DFT results

Q: What does HSE06 give for trigonal Fe₂Ga₂Se₅ (P3̄m1, No. 164) (keeping the Fe₂Ga₂S₅ lattice)?
A: The magnetization M is 0.9 μ_B/atom.

Task: estimate the SCAN result for rhombohedral InAl₄As₄Sb (R3m, No. 160) (under biaxial strain of +1% in the (0001) plane).
Answer: directionally averaged hole effective mass (harmonic mean) 0.241 m0

Q: What does SevenNet-0+D3(BJ) (machine-learned potential) give for rhombohedral BaPbI (R3̄m, No. 166)?
A: The minimum optical phonon frequency ω_min at the Γ point (imaginary modes negative) is 27.55 cm-1.

Q: What does r2SCAN+rVV10 give for orthorhombic Al₂PN (Amm2, No. 38)?
A: The ρ_calc is 2.689 g/cm3, the average distance from each atom to its closest neighbor is 1.929 Å, the a is 3.637 Å, the unit-cell parameter b is 5.621 Å, the c-axis length is 5.977 Å and the d_avg (Al site to first-shell neighbours) is 1.864 Å.